DFT results

PBE+D3(BJ) gives zirconium ditelluride (ZrTe2) (P-3m1) a density of states within about 0.2 eV of the Fermi level of 0.336 states/eV per atom and a mean Fermi velocity of 5.426 10⁵ m/s.